Simulation summary

Formula	Symmetry	System	Functional	Result
tetragonal Ag1 Ba2 O4 Y1	P4/mmm, No. 123	P = 5 GPa	HSE06	computed bandgap 3.10 eV
monoclinic Cr1 Mg2 N4 Zr1	P2/m, No. 10	-	PET-OMat-S (machine-learned potential)	average volume per atom 10.4 Å^3/atom